crystal & space group & case & functional & remark & highest Γ-point phonon frequency [cm-1] & expt. \\
\hline
Zr$_6$BSnSi & No. 174 & - & PET-OMat-S (machine-learned potential) & without LO-TO splitting & 480 & - \\
β-Sn & - & uniaxially strained by -2.4% along [110] & PET-OMAD-S (machine-learned potential) & without LO-TO splitting & 135 & unstrained Sn (β-Sn, I41/amd): highest zone-centre phonon 132.5 cm⁻¹ (Γ5 mode, neutron scattering) \\
PbF$_4$ & - & 2D slab & DFT (PBE) & without LO-TO splitting & 612 & - \\
Ag2ZnSnS4 & Pmn21 & - & DFT (PBEsol) & without LO-TO splitting & 344 & - \\
Cu2GaAl2 & P3m1 & - & PET-OMat-S (machine-learned potential) & without LO-TO splitting & 316 & - \\
HfPdTe4 & P2/m & - & rVV10 & without LO-TO splitting & 167 & - \\
PrNi$_2$Sb$_2$ & No. 139 & - & PET-OMat-S (machine-learned potential) & not the ground state; without LO-TO splitting & 221 & - \\
Sc4Al3N7 & R3m & - & MACE-MPA-0 (machine-learned potential) & without LO-TO splitting & 693 & - \\
Tl2InGaSe4 & I-42m & +4.5% uniaxial strain along [001], other dimensions held & DFT (PBE) & without LO-TO splitting & 226 & - \\
B$_8$P$_3$As$_2$Sb$_3$ & No. 156 & - & PET-MAD-S 1.6 (machine-learned potential) & without LO-TO splitting & 776 & - \\
PbHgSe$_2$ & No. 160 & - & PBE+D3 & without LO-TO splitting & 172 & - \\
PbSiN$_2$ & No. 156 & - & PBE+D3(BJ) & without LO-TO splitting & 930 & - \\